{"compound": "Bi1 Ca4 La1 O12 Ta2(101)", "space_group": "P2_1", "method": "r2SCAN meta-GGA", "specific surface energy [J/m²]": 1.01}
{"compound": "As1 P1 Ru1(100)", "space_group": "Pmn2_1", "method": "r2SCAN meta-GGA", "specific surface energy [J/m²]": 1.68}
{"compound": "Rb1 S2 Ta1(0001)", "space_group": "P6_3/mmc", "method": "r2SCAN meta-GGA", "specific surface energy [J/m²]": 0.35}
{"compound": "Ba1 Li1 Sb1(10-13)", "space_group": "P6_3/mmc", "method": "r2SCAN+rVV10", "remark": "perhaps lowered by a distortion", "specific surface energy [J/m²]": 0.71}
{"compound": "Cd2AsI", "space_group": "I-42d", "system": "(211) surface", "method": "r2SCAN+rVV10", "specific surface energy [J/m²]": 0.42}
{"compound": "Al1 H1 Sc3(110)", "space_group": "Pm-3m", "method": "r2SCAN meta-GGA", "specific surface energy [J/m²]": 1.42}
{"compound": "CaCu2Si2", "space_group": "I4/mmm", "system": "(101) surface", "method": "r2SCAN meta-GGA", "specific surface energy [J/m²]": 1.29}
{"compound": "In3GeO6", "space_group": "Ia-3", "system": "(111) surface", "method": "r2SCAN+rVV10", "remark": "perhaps lowered by a distortion", "specific surface energy [J/m²]": 0.64}
{"compound": "ordered CaIn0.5Ga0.5(110)", "space_group": "Fm-3m", "method": "DFT (PBEsol)", "specific surface energy [J/m²]": 0.74}
{"compound": "Li1 Mg2 P1 Sb1(100)", "space_group": "Cm", "method": "r2SCAN+rVV10", "specific surface energy [J/m²]": 0.62}
{"compound": "As1 Ga3 Se3(10-14)", "space_group": "R3m", "method": "r2SCAN+rVV10", "specific surface energy [J/m²]": 0.66}
{"compound": "B12 Pa1(0001)", "space_group": "P6_3/mmc", "method": "r2SCAN meta-GGA", "specific surface energy [J/m²]": 2.60}
{"compound": "tetragonal ZrOS", "space_group": "P4/nmm", "system": "(001) surface", "method": "r2SCAN meta-GGA", "specific surface energy [J/m²]": 0.47}
{"compound": "ordered W0.75Mo0.25AlB(211)", "space_group": "Amm2", "method": "r2SCAN meta-GGA", "specific surface energy [J/m²]": 2.22}
{"compound": "As3 Ca2 Na11 Sc2(0001)", "space_group": "P-3m1", "method": "r2SCAN meta-GGA", "specific surface energy [J/m²]": 0.19}
{"compound": "Au2 Ta1(20-21)", "space_group": "P6/mmm", "method": "r2SCAN+rVV10", "specific surface energy [J/m²]": 2.20}
{"compound": "Ba2LaLuGa2O8", "space_group": "P21", "system": "(011) surface", "method": "r2SCAN meta-GGA", "specific surface energy [J/m²]": 0.97}
{"compound": "Cs1 Cu1 O3(111)", "space_group": "P2_1/c", "method": "r2SCAN+U", "specific surface energy [J/m²]": 0.12}
{"compound": "Al6 O16 Sr4 W1(112)", "space_group": "I-4", "method": "r2SCAN meta-GGA", "specific surface energy [J/m²]": 1.16}
{"compound": "vanadium dioxyfluoride(301)", "space_group": "Pnma", "method": "r2SCAN+rVV10", "specific surface energy [J/m²]": 0.27}
{"compound": "MgNbB4", "space_group": "Pmma", "system": "(012) surface", "method": "r2SCAN meta-GGA", "specific surface energy [J/m²]": 2.60}
{"compound": "rhombohedral lanthanum gallate(11-20)", "method": "r2SCAN meta-GGA", "specific surface energy [J/m²]": 1.19}
{"compound": "LiPd2Be15", "space_group": "P3m1", "system": "(0001) surface", "method": "r2SCAN meta-GGA", "specific surface energy [J/m²]": 2.11}
{"compound": "As3 Be4 K1(103)", "space_group": "P4/mmm", "method": "r2SCAN meta-GGA", "specific surface energy [J/m²]": 0.43}
{"compound": "ordered Mg0.5Zn0.5Cl2(112)", "space_group": "I4_1cd", "method": "r2SCAN meta-GGA", "specific surface energy [J/m²]": 0.15}
{"compound": "trifluorosulfonium tetrafluoroborate(120)", "space_group": "P-4", "method": "r2SCAN+rVV10", "specific surface energy [J/m²]": 0.08}
{"compound": "NiTi2O5", "space_group": "Cmcm", "system": "(110) surface", "method": "r2SCAN meta-GGA", "specific surface energy [J/m²]": 0.78}
{"compound": "Ti5SnTe2", "space_group": "I4/mcm", "system": "(101) surface", "method": "r2SCAN+rVV10", "specific surface energy [J/m²]": 1.17}
{"compound": "dibasic lead sulfate(10-1)", "space_group": "P2_1/m", "method": "r2SCAN meta-GGA", "specific surface energy [J/m²]": 0.27}
{"compound": "delafossite silver cobalt oxide(01-15)", "space_group": "R-3m", "system": "NSP calculation", "method": "r2SCAN+U", "specific surface energy [J/m²]": 1.61}
{"compound": "strontium nickelate(11-1)", "space_group": "C2/m", "system": "NSP calculation", "method": "r2SCAN+U+rVV10", "specific surface energy [J/m²]": 1.13}
{"compound": "N1 Ru1 Sc3(110)", "space_group": "Pm-3m", "method": "r2SCAN meta-GGA", "specific surface energy [J/m²]": 1.29}